DFT results

formula & space group & case & method & electron affinity [eV] \\
\hline
O$_7$Pb$_4$Rb$_2$(01$\bar{1}$) surface & P$\bar{1}$, triclinic & top layer 2 Rb, then O, from the bulk band edges & r²SCAN & 2.45 \\
Na4UO5 & I4/m & (110) surface, ending in Na over O, from the bulk band edges & HSE & 1.25 \\